Compound  Space group  System  Method  Calculated smallest valence-to-conduction band gap at the same k-point [eV]
Si2GeO6  C222  +3% biaxial strain in the (001) plane  PBEsol  4.341